Computed values

r2SCAN+D4 predicts that AlCaZn (Imm2) has a D(E) averaged from about 0.2 eV below to about 0.2 eV above EF of 0.380 states/eV per atom.
DFT (r2SCAN) predicts that the (10-10) face of AlCu11 (P-62m) (7.6 Å thin film) (remark: doubtful) has a D(E) averaged from about 0.2 eV below to about 0.2 eV above EF of 0.379 states/eV per atom.
r2SCAN+rVV10 gives YNi2Zn4 (I4/mmm) a D(E) averaged from about 0.2 eV below to about 0.2 eV above EF of 0.455 states/eV per atom.
hybrid DFT (HSE06) predicts that the (11-20) face of Ge2LaNi2Zr (P-3m1) (6.3 Å thin film) has a D(E) averaged from about 0.2 eV below to about 0.2 eV above EF of 0.567 states/eV per atom.
DFT (PBEsol) gives the (001) face of La2Pd2Pt (Immm) (4.0 Å thin film) a D(E) averaged from about 0.2 eV below to about 0.2 eV above EF of 0.974 states/eV per atom.
BEEF-vdW predicts that the (110) face of CuNbRu (I4mm) (6.8 Å thin film) has a D(E) averaged from about 0.2 eV below to about 0.2 eV above EF of 0.831 states/eV per atom.
SOGGA gives a 2D sheet of S2SnTe2Zr (Pm) (thickness 1 layer) a D(E) averaged from about 0.2 eV below to about 0.2 eV above EF of 0.248 states/eV per atom.
hybrid DFT (HSE06) gives AuCu2Zn (I-4m2) a D(E) averaged from about 0.2 eV below to about 0.2 eV above EF of 0.231 states/eV per atom and an avg. Fermi velocity vF of 14.10 10⁵ m/s.
DFT (PBEsol) gives the (110) face of Hf4Mn (I4/m) (10.9 Å thin film) a D(E) averaged from about 0.2 eV below to about 0.2 eV above EF of 1.142 states/eV per atom.
DFT (PBEsol) gives the (100) face of Hf4Rh3Zn (I4/mmm) (6.9 Å thin film) a D(E) averaged from about 0.2 eV below to about 0.2 eV above EF of 0.612 states/eV per atom.
HISS gives NiPt2Y3 (P4/mmm) a D(E) averaged from about 0.2 eV below to about 0.2 eV above EF of 0.447 states/eV per atom.
hybrid DFT (HSE06) predicts that a (010) film of HfIn2 (about 14 Å thick) has a D(E) averaged from about 0.2 eV below to about 0.2 eV above EF of 0.287 states/eV per atom.
vdW-DF-cx gives the (110) face of AlCu2Pd (F-43m) (8.3 Å thin film) (remark: doubtful) a D(E) averaged from about 0.2 eV below to about 0.2 eV above EF of 0.289 states/eV per atom.
hybrid DFT (HSE06) gives the (110) face of MnRu2Ta3 (P4/mmm) (8.6 Å thin film) a D(E) averaged from about 0.2 eV below to about 0.2 eV above EF of 0.506 states/eV per atom.
DFT (LDA) predicts that the (0001) face of Cu3In2 (P-3m1) (16.1 Å thin film) has a D(E) averaged from about 0.2 eV below to about 0.2 eV above EF of 0.357 states/eV per atom.
DFT (LDA) gives the (110) face of HfN4Ti2Zr (P4mm) (6.6 Å thin film) a D(E) averaged from about 0.2 eV below to about 0.2 eV above EF of 0.352 states/eV per atom.
DFT (LDA) predicts that the (110) surface of CaZrIr2 (P4/mmm) (4.5 Å film) has a D(E) averaged from about 0.2 eV below to about 0.2 eV above EF of 0.617 states/eV per atom.
hybrid DFT (HSE06) predicts that the (001) face of AsBiSr (Cmcm) (8.7 Å thin film) (remark: doubtful: the cells may differ in a second way, such as a distortion that only some of them made, so their differences needn't come from the stated change) has a D(E) averaged from about 0.2 eV below to about 0.2 eV above EF of 0.281 states/eV per atom.
DFT (PBEsol) gives a (100) surface slab of Ba3PtSr2 (thickness: approx. 9 Å, indexing: ordered cell, substitution: La for outermost Ba) a D(E) averaged from about 0.2 eV below to about 0.2 eV above EF of 1.544 states/eV per atom.
hybrid DFT (HSE06) predicts that the (101) face of H2Hf2Pd (I4/mmm) (9.2 Å thin film) has a D(E) averaged from about 0.2 eV below to about 0.2 eV above EF of 0.413 states/eV per atom.
DFT (PBEsol) predicts that the (100) surface of Hf2TaSi2 (P4/mbm) (6.8 Å film) has a D(E) averaged from about 0.2 eV below to about 0.2 eV above EF of 0.881 states/eV per atom.
hybrid DFT (HSE06) predicts that the (001) face of HfSbY (P4/nmm) (8.1 Å thin film) (remark: doubtful) has a D(E) averaged from about 0.2 eV below to about 0.2 eV above EF of 0.458 states/eV per atom.
DFT (PBEsol) predicts that a (100) surface slab of As2BaIrRu (film thickness ~8 Å) has a D(E) averaged from about 0.2 eV below to about 0.2 eV above EF of 0.642 states/eV per atom.
hybrid DFT (HSE06) gives the (001) surface of BaNiSb (P213) (10.2 Å film) a D(E) averaged from about 0.2 eV below to about 0.2 eV above EF of 0.475 states/eV per atom.